DFT results

Task: estimate the DFT (LDA) result for the point defect P_As (next to 2 As and 8 V) in V5As3 (C2/c) (sublattice concentration 1/12).
Answer: average DOS within approximately ±0.4 eV of the Fermi level 0.796 states/eV per atom

Task: estimate the r²SCAN+rVV10 result for the neutral point defect V_Pt (site 1 of 3) in Sn3AuPt4Ca2 (P-4m2) (30-atom simulation cell).
Answer: average DOS within approximately ±0.4 eV of the Fermi level 0.432 states/eV per atom

Q: What does DFT-r2SCAN give for the point defect Te_Bi (next to 4 Bi and 4 La) in Bi2GaLa (P6/mmm) (sublattice concentration 1/24)?
A: The average DOS within approximately ±0.4 eV of the Fermi level is 0.259 states/eV per atom.

Task: estimate the DFT-HSE06 result for a neutral H interstitial in MnFeSi2 (P21) (32-atom cell).
Answer: average DOS within approximately ±0.4 eV of the Fermi level 0.235 states/eV per atom, spin polarization near the Fermi level -14.31 %, net magnetic moment of the simulation cell (spin only) 33.08 Bohr magnetons and highest spin moment of any atom 2.817 Bohr magnetons

Q: What does DFT (LDA) give for BaCaRuAlO6 (F-43m) (remark: not the ground state)?
A: The average DOS within approximately ±0.4 eV of the Fermi level is 0.476 states/eV per atom, the spin polarization near the Fermi level is -0.06 % and the highest spin moment of any atom is 0.682 Bohr magnetons.

Q: What does DFT-HSE06 give for a neutral Au vacancy (site 2 of 3) in PdAu5In2 (Pbam) (32-atom cell)?
A: The average DOS within approximately ±0.4 eV of the Fermi level is 0.286 states/eV per atom.

Q: What does DFT-PBEsol give for PdNbSi (Pnma)?
A: The average DOS within approximately ±0.4 eV of the Fermi level is 0.569 states/eV per atom.

Task: estimate the DFT-HSE06 result for the neutral point defect N_i in Pd5RuNb2 (Pbam) (32-atom simulation cell).
Answer: average DOS within approximately ±0.4 eV of the Fermi level 0.314 states/eV per atom